When MnRhPdGa [F-43m] is calculated with OFR2, the average volume per atom is 13.8 Å³ per atom. When SnV2Te4 [C2/m] is calculated with PET-OMat-S (machine-learned potential), the average volume per atom is 26.3 Å³ per atom. We ran r2SCAN on CaMg5ZnCu [C2/c] and found that its average volume per atom is 22.1 Å³ per atom. When Bi2Si2O7 [C2/m] (+0.5% biaxial strain in the (001) plane) is calculated with HSE06, the average volume per atom is 14.0 Å³ per atom. We ran PBEsol on Au8Ag [I4/mmm] and found that its average volume per atom is 16.9 Å³ per atom. We ran PBEsol on Na2SiSe3 [Cmc21] (biaxial ε∥ = -1%, (001) plane) and found that its average volume per atom is 27.1 Å³ per atom. We ran r2SCAN on LaY3Ag2 [P4/mmm] (+1.2% uniaxial strain along [110]) and found that its average volume per atom is 27.9 Å³ per atom. We ran r2SCAN+D4 on diphosphorus trisulfide [P21/m] and found that its average volume per atom is 20.3 Å³ per atom.